compound & case & method & result \\
\hline
AlN & vanadium incorporated on the aluminum sublattice, net charge 0, S = 1 spin state, roughly trigonal (C_3v) & PBEsol on HSE06 geometries & sum of Al atomic spin populations 0.10 electrons; sum of N atomic spin populations 0.13 electrons; sum of V atomic spin populations 1.77 electrons \\
theta-Al$_{2}$O$_{3}$ & fluorine incorporated on the oxygen sublattice neighboring nitrogen incorporated on the oxygen sublattice, S = 1/2 center of charge +1 and roughly C1 symmetry, on one O site coordinated by 3 Al at 1.83 Å on average and another by 3 Al at 1.79 Å on average & DD-PBE0 on HSE06 geometries & sum of Al atomic spin populations 0.00 electrons; sum of F atomic spin populations 0.00 electrons; sum of N atomic spin populations 0.87 electrons; sum of O atomic spin populations 0.13 electrons \\